crystal; space group; system; theory; remark; ⁴⁷Ti quadrupolar coupling constant [MHz]
rutile TiO2; P42/mnm; vanadium (V, which isn't a vacancy) on Ti's site, charge 0, spin 1/2, about C2v symmetry, nucleus: Ti with 6 O at 1.90 to 2.01 Å, 2.92 Å from the atom with the most spin, mean of 2 alike; PBEsol on HSE06 geometries; "not checked against measurements; its structure isn't quite that of the measured centre"; -16.4